Simulation summary

formula & case & theory & atoms-in-molecules (AIM) charge on O in the ground state [e] & Bader charge on O in the core-hole state, including the charge of the hole [e] & core-hole-induced increase in the adsorbate's Bader electron count (overestimates CT) \\
\hline
hydroxylated monoclinic HfO2(001), with 7.6 bridging OH per nm² & O atom (bonded to H and C, and to Hf of the surface; donating an H bond to O) of intact adsorbed EtOH, coverage 0.95 per nm² & r2SCAN on r2SCAN+rVV10 geometries & -1.26 & -0.79 & 0.17 \\